Calculated properties

Within r²SCAN, the (131) surface of YCu4Al (Cmmm) is found to have a work function of 3.99 eV.

Within r²SCAN, Y4Ti3O12 (R-3, No. 148) is found to have a shear modulus of 92 GPa and a Young's modulus of 236 GPa.

Within r²SCAN, Fe6CoGe (P4/mmm, No. 123) is found to have a magnetic moment of 2.22 μB per atom.

Within HSE, ordered ZnSn0.5Ge0.5N2 (Pmn21, No. 31) is found to have a calculated least direct gap of 1.94 eV.

Zr6O11 (Pmm2, No. 25) was studied in r²SCAN, where its formation energy equals -3.56 eV per atom.

V4C3H (R-3m, No. 166) was studied in r²SCAN, where its bulk modulus equals 274 GPa.

thallium(I) selenate (Pnma, No. 62) was studied in r²SCAN, where its bulk modulus equals 24 GPa.

Within r2SCAN+rVV10, NiGe8As7Te20 (Cm, No. 8) is found to have a largest atomic moment of 1.09 μB, a magnetisation of 0.00 T, a size of the spin polarisation at Fermi level of 0.00 % and a lead of parallel spins over the best other order of -5 meV per magnetic atom.

NdNiAl4 (Cmcm, No. 63) was studied in r²SCAN (remark: 4f levels left out), where its calculated band gap equals 0.00 eV.

Within HSE, ilmenite-type lithium metatantalate (R-3, No. 148) is found to have a formation energy of -2.76 eV per atom. When LiTaO3 (hexagonal, R3c) is measured, the formation enthalpy is -1419.2 kJ/mol (298 K).

TmCrO3 (Pnma) was studied in r2SCAN+U (remark: 4f moments left out), where its largest atomic moment equals 2.37 μB, its magnetisation equals 0.00 T and its lead of parallel spins over the best other order equals -20 meV per magnetic atom. Measurements on it find an ordered moment of 2.58 μB (for Cr, 4.2 K).

ScTiAs (P4/nmm, No. 129) was studied in GGA-PBEsol, where its formation energy equals -1.07 eV per atom.